Calculated properties

DFT-r2SCAN predicts that Zn-site Cd in CaO5TeZn in C2/c (1 out of 4) has an energy of substitution of 1.49 eV.